Computed values

the reaction SiCl4* → SiCl3* + Cl* on Si-terminated tetragonal MoSi2(112) precovered with 5.6 I per nm², 1.24 nm² cell; rev-vdW-DF2 (remark: the barrier may be too high, as the path starts above the reactants' lowest state; the surface itself rearranges; the layer rearranges into a higher form than its reference, and a lower one may exist; the search may have missed a lower arrangement of the layer); Cl-Si separation at the saddle point for the dissociating bond 2.35 angstrom; rigid-slab imaginary frequency at the first-order saddle point, given as a positive number 64 cm⁻¹; Bader charge on the adsorbate in the transition state (net) -0.55 e; zero-point vibrational energy correction to the forward reaction barrier -0.03 eV